Computed values

## interfacial Ge dangling bond (Si₂Ge back-bonds) at SiO2 on unstrained Si0.5Ge0.5(001), 1.4 Å into the Si0.5Ge0.5 from interface 1, total charge 0, reaction: Ge• + HF → Ge-F + H
r2SCAN+rVV10 results
remark: one path at one site in one model; the released atom ends up bonded, not free; not checked against measurements
energy of the reaction-path starting point relative to the neutral dangling bond and HF at infinite separation: -0.40 eV
apparent activation energy relative to the separated neutral dangling bond and gas-phase HF: 1.31 eV
relative energy of the final state (zero: separated neutral dangling bond and HF gas molecule): 0.11 eV